{"formula": "cubic KAg", "sg": "Fm-3m, cubic", "xc": "r2SCAN+rVV10", "theoretical density [g cm⁻³]": 3.10, "cohesive energy [eV per atom]": 1.75}
{"formula": "monoclinic NiGaF7", "sg": "P2_1/c, monoclinic", "xc": "r2SCAN+rVV10", "theoretical density [g cm⁻³]": 4.43, "signed distance to the hull of all other phases (positive above) [meV per atom]": 24, "cohesive energy [eV per atom]": 3.75}
{"formula": "tetragonal KPb7Mo8O32", "sg": "I-4, tetragonal", "xc": "r2SCAN", "theoretical density [g cm⁻³]": 6.46, "signed distance to the hull of all other phases (positive above) [meV per atom]": 17, "cohesive energy [eV per atom]": 5.23, "DOS at the Fermi level [per eV per atom]": 0.18}
{"formula": "rhombohedral Ba2YCu2Si2", "sg": "R-3m, rhombohedral", "xc": "rev-vdW-DF2", "theoretical density [g cm⁻³]": 4.70, "signed distance to the hull of all other phases (positive above) [meV per atom]": 14, "DOS at the Fermi level [per eV per atom]": 0.43}